Calculated properties

At the HSE06 level, an Ag_Sc center in scandium carbide (Sc2C) in P-3m1 (site fraction 1/18) shows a ΔE_sub of 1.76 eV. At the HSE06+D3 level, Ca2SOCl2 in C2 shows a computed electronic band gap of 3.49 eV.